Simulation summary

- CdZnTe2 (P-4m2): HSE06 + SOC intrinsic σ/τ at 900 K 0.00027 ×10¹⁸ per Ω m s
- triclinic MnIn₂SeS₃ (P1, triclinic), at 600 kelvin: r2SCAN+rVV10 phononic part of the thermal conductivity 2.4 W/mK, monoisotopic lattice thermal conductivity 2.4 W/mK, phonon thermal conductivity for a grain size of 100 nm 1.6 W/mK, thermal diffusivity due to phonons 1.5 mm²/s, volumetric heat capacity at constant volume 1.60 MJ/(m³ K), heat-capacity-weighted mean anharmonic linewidth relative to frequency (%) 3.4